{"formula": "gaseous NbO2(OH)⁺", "case": "doublet, cation of: hydroxodioxoniobium", "xc": "ωB97X-D3(BJ)", "highest Hirshfeld spin population on one terminal oxygen atom bound to the central niobium": 0.91, "Hirshfeld ρ_s(OH ligand)": 0.00}